Sr3SnS in Pm-3m | CAM-B3LYP | theoretical band gap 2.6 eV
H2TeAsF5 in P21 | MS2 (remark: doubtful: the cells may differ in a second way, such as a distortion that only some of them made, so their differences needn't come from the stated change) | theoretical band gap 3.3 eV